First-principles data

compound & symmetry & system & functional & remark & energy of formation [eV] \\
\hline
rhombohedral ordered Cd$_{0.8}$Zn$_{0.2}$S$_{0.2}$Se$_{0.8}$ & R3m & neutral cadmium monovacancy (site 4 of 4), 30-atom cell, from the pure elements & r2SCAN+rVV10 & doubtful: it includes the strain energy of another functional's geometry & 4.31 \\
rhombohedral Ag2 Al3 & R-3m & neutral aluminum monovacancy (next to 3 Ag and 9 Al), 35-atom cell, Al-rich & OFR2 & doubtful: it includes the strain energy of another functional's geometry & 0.92 \\
rhombohedral Cd6 Hg1 S6 Se1 & R3m & neutral cadmium monovacancy (site 4 of 6), 42-atom cell, from the pure elements & r2SCAN & - & 4.59 \\
Cd4Se3Te & Amm2 & neutral Cd vacancy (next to 4 Se), 32-atom cell, from the pure elements & r2SCAN+D4 & doubtful: it includes the strain energy of another functional's geometry & 3.72 \\
rhombohedral La1 O1 Sb1 Zn1 & R-3m & neutral zinc monovacancy, 32-atom cell, from the pure elements & PBEsol & doubtful & 0.47 \\
Ca2Pt4NiGe3 & P-4m2 & neutral C interstitial, 30-atom cell, from the pure elements & HSE06 & doubtful: it includes the strain energy of another functional's geometry & 2.40 \\
L12 LaSn$_3$ & Pm-3m & neutral native tin interstitial, 32-atom cell, Sn-rich & PET-OMAD-S (machine-learned potential) & - & 1.68 \\
orthorhombic Au1 In1 Te2 & Pbcn & neutral interstitial lithium, 32-atom cell, from the pure elements & N12 & doubtful: it includes the strain energy of another functional's geometry & -0.41 \\
NbW3S3Se5 & Pm & neutral Se vacancy (site 4 of 5), 24-atom cell, from the pure elements & PET-OMat-S (machine-learned potential) & doubtful: it includes the strain energy of another functional's geometry & 2.96 \\
trigonal Al5 In1 P3 Sb3 & P3m1 & neutral phosphorus monovacancy (site 1 of 3), 48-atom cell, from the pure elements & HSE06 & doubtful: it includes the strain energy of another functional's geometry & 3.80 \\
monoclinic As3 Hf1 La1 Zn1 & P2$_1$/m & neutral arsenic monovacancy (next to 2 Hf, 3 La and 1 Zn), 24-atom cell, from the pure elements & optB88-vdW & doubtful: it includes the strain energy of another functional's geometry & 2.31 \\
orthorhombic Fe1 O5 Ti2 & Cmcm & neutral oxygen monovacancy (next to 2 Fe and 2 Ti), 48-atom cell, from the pure elements & PBEsol & - & 4.50 \\
tetragonal Co8 Ni1 & I4/mmm & neutral nickel antisite on the cobalt site (next to 11 Co and 1 Ni), 27-atom cell, Co-rich & BEEF-vdW & doubtful: it includes the strain energy of another functional's geometry & -0.21 \\
monoclinic Nb1 O8 Ti3 & Cm & neutral oxygen monovacancy (site 3 of 8), 36-atom cell, from the pure elements & r2SCAN+D3(BJ)-ATM & - & 5.66 \\
SmCoSb2 & P4/nmm & neutral Co vacancy, 32-atom cell, from the pure elements & SevenNet-0 (machine-learned potential) & - & -0.07 \\
monoclinic Mo1 Pt4 Si6 V1 & Pm & neutral platinum monovacancy (site 1 of 4), 24-atom cell, from the pure elements & MACE-MPA-0 (machine-learned potential) & - & 2.15 \\